Cd2MgSe6Zn3 [Cm], Cl on the Se site (next to 3 Cd and 1 Zn), 8.33% Cl by mTASK => calculated widest gap near the Fermi level 2.495 eV, calculated gap between filled and empty levels 0.000 eV